Compound; Symmetry; Case; Theory; Remark; Result
SrCa₃Se₄; Cmmm, no. 65; -; r²SCAN+rVV10; without LO-TO splitting; highest Γ-point phonon frequency 243 cm^-1
GeSe2; Ibam; -; r²SCAN and r²SCAN+rVV10; -; max. polar LO freq. 315 cm^-1
CaRh₆As₄; P6̄m2, no. 187; -; DFT-r2SCAN; -; E_f -0.71 eV atom⁻¹
Ag2Cu2TeO6; C2/m; at 600 K; DFT-r2SCAN; -; "ω at 50% κph accumulation (100 nm grains) 96 cm^-1; ω at 90% κph accumulation (100 nm grains) 237 cm^-1"
gamma-Cu₃SbS₃; -; -; r²SCAN with spin–orbit coupling; The undoped crystal's own electrons and holes change the coefficient by 10 μV/K or more up to 10¹⁸ per cm³ at 900 K, and the second set's often at heavier doping and lower temperature too. Those values hang on the gap, and on giving electrons and holes the same relaxation time. r2SCAN usually makes a gap too narrow. HSE06 gives these bands a gap of 1.93 eV; "S_undoped(600 K) with DOS scattering -120 uV/K; S_undoped(900 K) with DOS scattering -254 uV/K"
PtGe2Te2Se2; C2/m; holes; r²SCAN with spin–orbit coupling; The undoped crystal's own electrons and holes change the coefficient by 10 μV/K or more up to 10¹⁸ per cm³ at 300 K, up to 10¹⁹ at 600 K and up to 10²⁰ at 900 K, and the second set's often at heavier doping and lower temperature too. Those values, of which some even have their sign reversed, hang on the gap, and on giving electrons and holes the same relaxation time. r2SCAN usually makes a gap too narrow. HSE06 gives these bands a gap of 0.40 eV; "thermoelectric power at room temperature and a carrier density of 1e+18 cm⁻³ 209 uV/K; thermoelectric power at room temperature and a carrier density of 1e+19 cm⁻³ 291 uV/K; thermoelectric power at room temperature and a carrier density of 1e+20 cm⁻³ 134 uV/K; thermoelectric power at room temperature and a carrier density of 1e+21 cm⁻³ 35 uV/K"
In₄GeS₄; Pa3̄, no. 205; -; DFT-r2SCAN; -; gravimetric heat capacity (T = 300 K) 0.316 J/(g K)
scandium iodide; R3̄, no. 148; conduction-band electrons; HSE06 with spin–orbit coupling; -; "peak τ-scaled power factor σS²/τ at room temperature 22 ×10¹⁰ W/(m K² s); peak τ-scaled power factor σS²/τ at 600 K 29 ×10¹⁰ W/(m K² s); peak τ-scaled power factor σS²/τ at 900 K 29 ×10¹⁰ W/(m K² s)"
SrAu2SiSe4; I222; -; r²SCAN+rVV10 and r²SCAN; signs depend on the cell's orientation; "piezoelectric constant e14 0.40 C m⁻²; piezoelectric constant e25 0.13 C m⁻²; piezoelectric constant e36 1.02 C m⁻²"
orthorhombic ruthenium sesquisilicide; -; -; DFT-r2SCAN; -; "electron Fröhlich coupling constant 0.894; stabilisation energy of the electron polaron 33 meV; electron polaron mass 1.4 m_0; αh 0.409; Eb (hole polaron) 15 meV; effective mass of the hole polaron 0.31 m_0"
Mg6Ge2Si; Immm; -; r²SCAN with spin–orbit coupling; The undoped crystal's own electrons and holes change the coefficient by 10 μV/K or more up to 10¹⁹ per cm³ at 600 K and up to 10²⁰ at 900 K, and the second set's often at heavier doping and lower temperature too. Those values, of which some even have their sign reversed, hang on the gap, and on giving electrons and holes the same relaxation time. r2SCAN usually makes a gap too narrow. HSE06 gives these bands a gap of 0.47 eV; "S_undoped(300 K) with DOS scattering -449 uV/K; S_undoped(600 K) with DOS scattering -266 uV/K; S_undoped(900 K) with DOS scattering -186 uV/K"
CsAuS₃; C2/c, no. 15; T = 300 K; r²SCAN+rVV10; -; "median phonon mean free path for heat conduction 6.2 nm; median speed of heat-carrying phonons 1.3 km s⁻¹; median relaxation time τ of the heat carriers 4.8 ps"
Sc₄Ti₃O₁₂; P1, no. 1; -; DFT-r2SCAN; -; "max. EO coefficient rij 9.25 pm/V; maximum electro-optic figure of merit n³r 115 pm/V; largest n³r divided by the dielectric constant along the field 3.91 pm/V"
Lu₃Y₁₃O₂₄; P1, no. 1; -; DFT-r2SCAN; -; static k value 12.8
MgTi₂O₂(PO₄)₂; P2₁/c, no. 14; -; DFT-r2SCAN; -; static k value 10.9
Bi₂S₆O₂₁; P1̄, no. 2; -; DFT-r2SCAN; -; "centre of the most intense infrared absorption band 1260 cm^-1; highest infrared intensity among the vibrational modes 2431 km/mol; total infrared absorption intensity 23704 km/mol; max. polar LO freq. 1406 cm^-1"